According to DFT (r2SCAN), Ga2Si2O7 (space group P-1) has a theoretical density of 4.22 g/cc and an energy of cohesion of 5.74 eV/atom.

At the DFT (r2SCAN) level, Ag32 La1 Y31 (space group Im-3m) shows a theoretical density of 6.88 g/cc, a decomposition energy (negative if stable) of 0 meV/atom, an energy of cohesion of 3.81 eV/atom and an electronic density of states at the Fermi level N(E_F) of 0.57 per eV per atom.

At the DFT (r2SCAN) level, Tb4Pt3Zn (space group Pm) shows a theoretical density of 11.92 g/cc, a decomposition energy (negative if stable) of -5 meV/atom and an electronic density of states at the Fermi level N(E_F) of 0.61 per eV per atom.

According to DFT (r2SCAN), Ag1 Ti2 (space group I4/mmm) has a theoretical density of 6.60 g/cc, a decomposition energy (negative if stable) of -6 meV/atom, an energy of cohesion of 4.12 eV/atom and an electronic density of states at the Fermi level N(E_F) of 0.54 per eV per atom.

At the DFT (r2SCAN) level, Ce1 Ga3 Pd2 (space group P6/mmm) shows a theoretical density of 8.67 g/cc, a decomposition energy (negative if stable) of 13 meV/atom and an electronic density of states at the Fermi level N(E_F) of 0.53 per eV per atom.

According to r²SCAN+U, Ba2 Mn1 O5 Ti1 (space group Ima2) has a theoretical density of 5.75 g/cc and a decomposition energy (negative if stable) of 44 meV/atom.

At the DFT (r2SCAN) level, Cu1 Pd1 Sr1 (space group Imma) shows a theoretical density of 7.35 g/cc, a decomposition energy (negative if stable) of 45 meV/atom, an energy of cohesion of 3.62 eV/atom and an electronic density of states at the Fermi level N(E_F) of 0.25 per eV per atom.

As measured, Al2S3 (wurtzite) has a density of 2550 kg/m³. According to vdW-DF-cx, aluminium sulfide (space group R-3m) has a theoretical density of 2.73 g/cc and a decomposition energy (negative if stable) of 55 meV/atom.

According to DFT (r2SCAN), MgC (space group Fm-3m) has a theoretical density of 2.43 g/cc, an energy of cohesion of 3.39 eV/atom and an electronic density of states at the Fermi level N(E_F) of 0.395 per eV per atom.

At the DFT (r2SCAN) level, Al16 Ni7 Zr6 (space group Fm-3m) shows a theoretical density of 5.32 g/cc, a decomposition energy (negative if stable) of -29 meV/atom, an energy of cohesion of 4.96 eV/atom and an electronic density of states at the Fermi level N(E_F) of 0.43 per eV per atom.

According to DFT (r2SCAN), Dy1 Fe1 Si1 (space group P4/nmm) has a theoretical density of 7.58 g/cc, a decomposition energy (negative if stable) of 49 meV/atom and an electronic density of states at the Fermi level N(E_F) of 0.81 per eV per atom.

At the r²SCAN+rVV10 level, N2 O5 Zr4 (space group I4cm) shows a theoretical density of 6.01 g/cc, a decomposition energy (negative if stable) of -4 meV/atom and an energy of cohesion of 7.54 eV/atom.